First-principles data

F6PbPd (No. 148), -2% biaxial strain in the (0001) plane | hybrid DFT (HSE06) (remark: doubtful: it relaxed to a cell whose proportions differ from the given one's by over 8%) | calculated Eg 3.73 eV
TaRuPt4 (F-43m), on the lattice of TaRuNi4 | hybrid DFT (HSE06) | calculated Eg 0.00 eV
Au4CaZn3 (No. 123) | DFT-PBEsol | calculated Eg 0.00 eV
Al3As6GaIn2 (No. 156) | SOGGA | calculated Eg 0.32 eV